H-covered Al(111) at a coverage of 29.0 H atoms/nm², starting from the clean surface, surface area of 0.83 nm² per cell; r2SCAN+rVV10 (remark: a rebuilt layer, which a real surface needn't reach; from a provisional projection); initial-state average ICOHP of the back bonds to Al left unbroken, for surface Al that gains 1 added H neighbours: -1.82 eV; final-state average ICOHP of the unbroken back bonds to Al of surface Al atoms having 1 added H neighbors: -1.86 eV
fluorinated alpha-Al2O3(0001) with 15.3 bridging F/nm², following adsorption of 5.8 HF/nm², surface area of 1.37 nm² per cell; r2SCAN+rVV10 (remark: a rebuilt layer, which a real surface needn't reach; from a provisional projection); initial mean ICOHP of intact O–Al backbonds, surface O later bonded to 1 added H: -4.53 eV; average O-Al back-bond ICOHP after surface modification (unbroken bonds, surface O with 1 added H): -4.74 eV
initially bare AlN(10-10), after adsorbing 9.7 HBr per nm², 0.93 nm² cell; r2SCAN+rVV10 (remark: a rebuilt layer, which a real surface needn't reach; from a provisional projection); initial mean ICOHP of intact N–Al backbonds, surface N later bonded to 1 added H: -6.43 eV; average N-Al back-bond ICOHP after surface modification (unbroken bonds, surface N with 1 added H): -5.63 eV
clean RuAl(110) surface after uptake of 16.0 Br atoms/nm², surface area of 1.00 nm² per cell; r2SCAN+rVV10 (remark: a rebuilt layer, which a real surface needn't reach; from a provisional projection; r2SCAN+rVV10's magnetism here may be an artefact); initial mean ICOHP of intact Ru–Al backbonds, surface Ru later bonded to 2 added Br: -1.93 eV; average Ru-Al back-bond ICOHP after surface modification (unbroken bonds, surface Ru with 2 added Br): -1.76 eV
clean NiAl(110) surface after uptake of 1.1 H atoms/nm², surface area of 0.92 nm² per cell; r2SCAN+rVV10 (remark: from a provisional projection); initial mean ICOHP of intact Ni–Al backbonds, surface Ni later bonded to 1 added H: -1.56 eV; average Ni-Al back-bond ICOHP after surface modification (unbroken bonds, surface Ni with 1 added H): -1.42 eV